Computed values

Calculations on Ti on the Al site at the (101)[010] symmetric tilt grain boundary in θ-CuAl₂ (solute replacing Al at 1.6 Å from the GB plane, coverage of 1 atom per 0.92 nm²) with r²SCAN (remark: not checked against measurements; a lower structure of the clean boundary exists) yield a solute segregation energy, referenced to a substitutional site in bulk CuAl₂ (negative values favour segregation) of -0.12 eV.